Calculated properties

Q: What does DD-PBE0 on HSE06 geometries give for C incorporated on the O sublattice in polar orthorhombic hafnium oxide (space group Pca2$_{1}$, No. 29) (charge +1, spin 1/2, on the O site with 4 Hf at a mean 2.18 Å, about C1 symmetry, nucleus: Hf with 7 O at 2.04 to 2.25 Å, 4.52 Å from the atom with the most spin) (remark: the electron may be partly the host's own; the isotropic part lacks core polarization)?
A: The isotropic hyperfine coupling constant of ¹⁷⁷Hf is 12.8 MHz and the ¹⁷⁷Hf anisotropic hyperfine parameter b (A∥ = a + 2b) is 1.04 MHz.